Ca2PtAuP2 (space group P-6m2), +3% biaxial strain in the (001) plane / LAK / density of states within about 0.2 eV of the Fermi level 0.214 states/eV per atom
ZnIr2S4 (space group Fd-3m) / r²SCAN / density 7.687 g/cm³ / mean distance to the nearest neighbour 2.377 Å / lattice constant a 9.996 Å / mean distance from the S site to its 4 nearest neighbours 2.379 Å